Simulation summary

BaZnI4 (P2_1/c) was studied in r²SCAN, where its mean atomic volume equals 43.1 A^3/atom.
PbLaBi3Nb2O11Te (P2_1/m) was studied in r²SCAN, where its formation energy from the elements equals -2.19 eV atom⁻¹.